Simulation summary

transition-state theory on rev-vdW-DF2//r2SCAN+rVV10 predicts that the etch step (*O)(*Si)(*SiCl)SiCl + HCl(g) → (*O)(*SiCl)SiCl2 + *SiH (HCl breaking the Si-Si back bond; O inserted in one of its back bonds) on chlorine-passivated Si(100)-2×1 surface with one chlorine atom on each dimer atom (periodic slab with a lateral area of 1.18 nm²) (remark: r2SCAN+rVV10 missed its lab check on barriers; a lower path may exist) has a decadic logarithm of the barrier-crossing frequency per vacant site in s⁻¹ from the gas at 1 Torr and 25 °C of -23.8, a decadic logarithm of the barrier-crossing frequency per vacant site in s⁻¹ from the gas at 1 Torr and 250 °C of -12.2, a decadic logarithm of the barrier-crossing frequency per vacant site in s⁻¹ from the gas at 1 Torr and 600 °C of -5.9 and a decadic logarithm of the barrier-crossing rate constant in s⁻¹ from the adsorbed state at 25 °C of -17.6.

transition-state theory on rev-vdW-DF2//r2SCAN+rVV10 gives the reaction Si2H6(g) → Si2H5* + H* (dissociative adsorption) at two neighbouring rebonded atoms at a step's foot (bare Ge and bare Ge) on Si(001)-(2×1):H surface with SB steps of the rebonded type, bare only at the reaction site (4.73 nm² slab cell) (remark: r2SCAN+rVV10 missed its lab check on barriers) a log10 of the number of barrier crossings per second per free site from the gas at 1 Torr, 600 °C of 4.2, a log10 of the number of barrier crossings per second per free site from the gas at 1 Torr, 800 °C of 3.8, a log10 of the number of barrier crossings per second per free site from the gas at 1 Torr, 1000 °C of 3.6, a log k (base 10, s⁻¹) referenced to the adsorbed state, T = 400 °C of 11.0, a log k (base 10, s⁻¹) referenced to the adsorbed state, T = 600 °C of 11.1 and a log k (base 10, s⁻¹) referenced to the adsorbed state, T = 800 °C of 11.3.

transition-state theory on HSE06-D3(BJ)//r2SCAN+rVV10 with a CCSD(T) cluster correction predicts that the etch step (*O)2SiF2 + HCl(g) → (*O)SiClF2 + *OH (HCl breaking the Si-O back bond) on amorphous SiO2 with 4.1 F per nm² (at the Si that starts bonded to F at 1.56, F at 1.58, O at 1.60 and O at 1.61 Å, whose 1.61 Å bond breaks, 1.45 nm² cell) (remark: r2SCAN+rVV10 missed its lab check on barriers; one patch of a glass that a learned potential made; one site of one small amorphous model; the surface is metastable, as it has a lower form) has a decadic logarithm of the barrier-crossing frequency per vacant site in s⁻¹ from the gas at 1 Torr and 25 °C of -22.7, a decadic logarithm of the barrier-crossing frequency per vacant site in s⁻¹ from the gas at 1 Torr and 250 °C of -12.0, a decadic logarithm of the barrier-crossing frequency per vacant site in s⁻¹ from the gas at 1 Torr and 600 °C of -6.2, a decadic logarithm of the barrier-crossing rate constant in s⁻¹ from the adsorbed state at 25 °C of -18.2, a decadic logarithm of the barrier-crossing rate constant in s⁻¹ from the adsorbed state at 250 °C of -5.7 and a decadic logarithm of the barrier-crossing rate constant in s⁻¹ from the adsorbed state at 600 °C of 0.9.

transition-state theory on HSE06-D3(BJ)//r2SCAN+rVV10 predicts that the reaction H2(g) + Cl* → H* + HCl(g) (exchange with a surface group; the two bonds swap partners) at a surface Ge atom on Cl-terminated Ge(110) (1.36 nm² slab cell) (remark: not checked against measurements; a higher saddle may lie on the way; includes the strain of a crowded layer) has a log10 of the number of barrier crossings per second per free site from the gas at 1 Torr, 300 °C of -11.8, a log10 of the number of barrier crossings per second per free site from the gas at 1 Torr, 400 °C of -9.4 and a log10 of the number of barrier crossings per second per free site from the gas at 1 Torr, 500 °C of -7.7.

transition-state theory on rev-vdW-DF2//r2SCAN+rVV10 gives the reaction SiH2Cl2(g) → SiHCl2* + H* (dissociative adsorption) at the two atoms of one dimer (bare Si and bare Si) on clean (2×1)-reconstructed Si₀.₂₅Ge₀.₇₅(001) (2.51 nm² slab cell) (remark: r2SCAN+rVV10 missed its lab check on barriers; one random arrangement of the alloy) a log10 of the number of barrier crossings per second per free site from the gas at 1 Torr, 300 °C of 1.7, a log10 of the number of barrier crossings per second per free site from the gas at 1 Torr, 400 °C of 1.6, a log10 of the number of barrier crossings per second per free site from the gas at 1 Torr, 500 °C of 1.6, a log k (base 10, s⁻¹) referenced to the adsorbed state, T = 300 °C of 10.0, a log k (base 10, s⁻¹) referenced to the adsorbed state, T = 400 °C of 10.3 and a log k (base 10, s⁻¹) referenced to the adsorbed state, T = 500 °C of 10.5.

transition-state theory on r2SCAN+rVV10 gives the etch step (*N)2(*NH)SiF + HF(g) → (*N)2SiF2···*NH2 (HF adding across the Si-N back bond (to *NH); biaxially strained by +2%) on β-Si₃N₄(0001) with 6.0 × 10¹⁴ NH₂/cm² and 6.0 × 10¹⁴ NH/cm² (periodic slab with a lateral area of 1.56 nm²) (remark: this method missed its lab check on barriers) a decadic logarithm of the barrier-crossing frequency per vacant site in s⁻¹ from the gas at 1 Torr and 25 °C of -6.9, a decadic logarithm of the barrier-crossing frequency per vacant site in s⁻¹ from the gas at 1 Torr and 250 °C of -3.0, a decadic logarithm of the barrier-crossing frequency per vacant site in s⁻¹ from the gas at 1 Torr and 600 °C of -0.9, a decadic logarithm of the barrier-crossing rate constant in s⁻¹ from the adsorbed state at 25 °C of -5.5, a decadic logarithm of the barrier-crossing rate constant in s⁻¹ from the adsorbed state at 250 °C of 1.7 and a decadic logarithm of the barrier-crossing rate constant in s⁻¹ from the adsorbed state at 600 °C of 5.5.

transition-state theory on RPBE//r2SCAN+rVV10 gives the reaction C2H4(g) → C2H4* (addition to dangling bonds; one C atom bonds to each site) at an atom of a step's edge and a top atom bonded to it (bare Si and bare C) on stepped 4H-SiC(000-1) surface with bilayer steps, H-terminated except at the reaction site (2.62 nm² slab cell) (remark: r2SCAN+rVV10 missed its lab check on barriers) a log10 of the number of barrier crossings per second per free site from the gas at 1 Torr, 1100 °C of 0.0, a log10 of the number of barrier crossings per second per free site from the gas at 1 Torr, 1350 °C of 0.4 and a log10 of the number of barrier crossings per second per free site from the gas at 1 Torr, 1600 °C of 0.7.

transition-state theory on rev-vdW-DF2//r2SCAN+rVV10 predicts that the ligand transfer F* + SiHCl(CH3)2 → Cl* + SiHF(CH3)2, which hands Cl to a top In atom (originally bonded to 3 O and 3 F) on In₂O₃(111) (bixbyite, Ia-3, fluorinated surface, 3.4 F/nm²) (lateral cell area of 1.78 nm²) (remark: r2SCAN+rVV10 missed its lab check on barriers) has a common logarithm of the reaction frequency per free site in s⁻¹ at 150 °C, gas supplied at 1 Torr of -5.5, a common logarithm of the reaction frequency per free site in s⁻¹ at 250 °C, gas supplied at 1 Torr of -4.3, a common logarithm of the reaction frequency per free site in s⁻¹ at 350 °C, gas supplied at 1 Torr of -3.5, a common logarithm of the elementary-step rate constant in s⁻¹ at 150 °C, referenced to the adsorbed state of 2.6, a common logarithm of the elementary-step rate constant in s⁻¹ at 250 °C, referenced to the adsorbed state of 4.4 and a common logarithm of the elementary-step rate constant in s⁻¹ at 350 °C, referenced to the adsorbed state of 5.6.